Simulation summary

Compound	Symmetry	Theory	Remark	Result	experiment
RbTmS₂(0001) on top of MgI₂(0001)	-	r²SCAN+rVV10 with HSE06 band edges	4f levels left out	valence band offset (RbTmS₂ relative to MgI₂) 3.73 eV; conduction band offset (RbTmS₂ relative to MgI₂) 2.78 eV	-
amorphous Be0.5Zr0.5O0.91N0.39 on 4H-SiC	-	r²SCAN with hybrid band edges	a learned potential made the glass; this method failed a lab check: barrier for electrons	conduction band discontinuity (Be₀.₅Zr₀.₅O₀.₉₁N₀.₃₉ minus 4H-SiC) 0.0490 eV	-
interface between Pd(111) and W-terminated tungsten carbide-type WC(0001)	-	r²SCAN+rVV10	-	separation work 5.12 J/m2; adhesion work (no more than twice the surface energy of the metal) 3.78 J/m2; angle of contact 0 deg; interlayer distance at the interface 2.22 Å	-
MgWO₄(110) covered by BaTe(100)	-	r²SCAN+rVV10	-	ideal work of separation (W_sep) 0.509 J/m2; smallest cross-interface atomic separation 2.55 Å; interface dipole potential -1.17 eV	-
ZrNI/MgAl₂Se₄ van der Waals heterostructure	-	r²SCAN+rVV10 with HSE06 band edges	-	conduction band offset (ZrNI relative to MgAl₂Se₄) -0.923 eV	-
Al alloyed with V (T = 800 K)	-	r²SCAN	-	volume increase per atom of solute in solid solution -3.06 Å³	-
LaSi₂	P6/mmm	r²SCAN	-	E_f -0.7 eV/atom	LaSi2 (I41/amd): formation enthalpy = -183 kJ/mol (298 K)
monolayer α-In₂Se₃ (octahedral In down)/Ir(100) interface	-	r²SCAN+rVV10 with HSE06 band edges	the sheet didn't stay whole; this method failed a lab check: a barrier's change between two contacts, against spectra	n-type Schottky barrier -0.240 eV; p-type Schottky barrier 1.78 eV	-
F-43m GaSb(100) on I4/mcm SrS2(001)	-	r²SCAN+rVV10 with HSE06 band edges	-	valence band offset (GaSb relative to SrS₂) 0.620 eV; conduction band offset (GaSb relative to SrS₂) -1.14 eV	-
Ag₂ZnSnS₄(001) on top of AlP(100)	-	r²SCAN+rVV10 with HSE06 band edges	-	valence band offset (Ag₂ZnSnS₄ relative to AlP) -0.833 eV; conduction band offset (Ag₂ZnSnS₄ relative to AlP) -1.77 eV	-
KNbO₃(010) on top of In₆S₇(100)	-	r²SCAN+rVV10 with HSE06 band edges	-	valence band offset (KNbO₃ relative to In₆S₇) -2.80 eV; conduction band offset (KNbO₃ relative to In₆S₇) -0.211 eV	-
Pt₃Be/a-ZrO₂	-	r²SCAN with HSE06 band edges	a learned potential made the glass; doubtful	p-type Schottky barrier 2.95 eV	-
AgInSe₂(101) on top of InGaSb₂(100) [zincblende (110)]	-	r²SCAN+rVV10 with HSE06 band edges	-	valence band offset (AgInSe₂ relative to InGaSb₂) -0.943 eV; conduction band offset (AgInSe₂ relative to InGaSb₂) -0.173 eV	-
TbPO₄(110) on top of ScAl₃N₄(010) [wurtzite (11-20)]	-	r²SCAN+rVV10 with HSE06 band edges	4f levels left out	valence band offset (TbPO₄ relative to ScAl₃N₄) -3.12 eV; conduction band offset (TbPO₄ relative to ScAl₃N₄) -0.251 eV	-
SrCaGe(101) covered by BiNbO₄(100)	-	r²SCAN+rVV10	-	ideal work of separation (W_sep) 2.34 J/m2; smallest cross-interface atomic separation 2.21 Å; interface dipole potential 1.83 eV	-
ZrS₂(0001) on top of AgSbF₆(110)	-	r²SCAN+rVV10 with HSE06 band edges	-	valence band offset (ZrS₂ relative to AgSbF₆) 1.97 eV; conduction band offset (ZrS₂ relative to AgSbF₆) 0.307 eV	-